{"formula": "Ti2NiIr2CuGa2", "sg": "P-4m2", "xc": "DFT-r2SCAN", "unscreened plasma frequency [eV]": 2.51, "root-mean-square Fermi velocity [×10⁵ m/s]": 2.76, "λ × ρ_0 [×10⁻¹⁶ Ω m²]": 23.4, "minimum plasma frequency [eV]": 2.27, "maximum plasma frequency [eV]": 2.62, "electrical resistivity times electron mean free path (ρ·λ) for transport along the best axis [×10⁻¹⁶ Ω m²]": 22.0}